Simulation summary

At the r²SCAN on r²SCAN+rVV10 geometries level, a C atom (bonded to O and 2 C; one of 2 alike) of intact adsorbed acetylacetone (enol) on bare zinc-blende ZnS(110) (coverage 0.82 per nm²) shows a C Bader charge (ground state) of 0.84 e and a spread of the C 1s initial-state shifts across like atoms (highest minus lowest) of 0.08 eV.
At the r²SCAN on r²SCAN+rVV10 geometries level, a C atom (bonded to H and 2 C; one of 3 alike) of intact adsorbed pyridine on hydroxylated wurtzite ZnO(0001) surface with 5.6 OH per nm² in bridge sites (coverage 0.92 per nm²) (remark: the slab has an unscreened polarization field; a bond of the surface opens) shows a C Bader charge (ground state) of 0.00 e and a spread of the C 1s initial-state shifts across like atoms (highest minus lowest) of 0.32 eV.
According to r²SCAN on r²SCAN+rVV10 geometries, a C atom (in C2H6, which has no bond to the surface; bonded to 3 H and C; one of 2 alike) of reacted InMe3 (split into CH3ClIn (with Cl from the slab, on Si) and C2H6 (with no bond to the surface)) on Si<sub>0.5</sub>Ge<sub>0.5</sub>(100)-(2×1) with the dangling bond of every dimer atom saturated by one Cl (coverage 0.82 per nm²) (remark: one random arrangement of the alloy; other products may be lower) has a C Bader charge (ground state) of 0.04 e, a final-state Bader charge of C, including the core-hole charge of -1.12 e, an adsorbate Bader electron gain in the core-hole state (overstates charge transfer) of 0.13 and a spread of the C 1s initial-state shifts across like atoms (highest minus lowest) of 0.20 eV.
At the r²SCAN on r²SCAN+rVV10 geometries level, a C atom (bonded to 3 H and C) of intact adsorbed HNEtMe on bare CoSi2(111), ending in a Si-Co-Si trilayer (coverage 0.91 per nm²) (remark: the hole is probably overscreened in this small cell) shows a final-state Bader charge of C, including the core-hole charge of -1.11 e and an adsorbate Bader electron gain in the core-hole state (overstates charge transfer) of 0.30.
According to r²SCAN on r²SCAN+rVV10 geometries, a C atom (in C8H10O2Ru; bonded to O and Ru; one of 2 alike) of the adsorbed product of the step Ru(dmbd)(CO)3 → Ru(dmbd)(CO)2* + CO (dmbd = 2,3-dimethylbutadiene) on hydroxyl-covered monoclinic HfO<sub>2</sub>(-111) with OH densities of 2.3 nm⁻² (terminal) and 2.3 nm⁻² (bridging) (coverage 0.76 per nm²) (remark: the product may have lower forms) has a C Bader charge (ground state) of 0.94 e, a final-state Bader charge of C, including the core-hole charge of 0.38 e, an adsorbate Bader electron gain in the core-hole state (overstates charge transfer) of 0.14 and a spread of the C 1s initial-state shifts across like atoms (highest minus lowest) of 0.20 eV.
According to r²SCAN on r²SCAN+rVV10 geometries, a C atom (bonded to O and 2 C) of intact adsorbed hexafluoroacetylacetone (enol) on bare AlN(10-10) (coverage 1.08 per nm²) (remark: at best metastable, as a reacted form is lower; less sure, as electrons probably drifted into a level that the hole pulls down) has a final-state Bader charge of C, including the core-hole charge of -0.52 e and an adsorbate Bader electron gain in the core-hole state (overstates charge transfer) of 0.28.
According to r²SCAN on r²SCAN+rVV10 geometries, a C atom (in a molecule with no bond to the surface; bonded to 3 H and Si; 1.5 Å above the adsorbate-free surface's top heavy atom) of intact adsorbed SiMe3(OMe) on Ru(0001), with a quarter layer of O in hcp hollows (2×2) (coverage 0.99 per nm²) has a C Bader charge (ground state) of -0.73 e, a final-state Bader charge of C, including the core-hole charge of -1.46 e and an adsorbate Bader electron gain in the core-hole state (overstates charge transfer) of 0.34.
At the r²SCAN on r²SCAN+rVV10 geometries level, a C atom (bonded to O and Co, and to N of the surface; one of 2 alike) of intact adsorbed dicobalt hexacarbonyl tert-butylacetylene on pristine (0001) facet of β-phase Si<sub>3</sub>N<sub>4</sub> (coverage 0.67 per nm²) (remark: the surface is metastable, as it has a lower form; partly dissociated, with a bond stretched by over 18%; at best metastable, as a reacted form is lower; a bond of the surface opens) shows a C Bader charge (ground state) of 1.28 e and a spread of the C 1s initial-state shifts across like atoms (highest minus lowest) of 0.34 eV.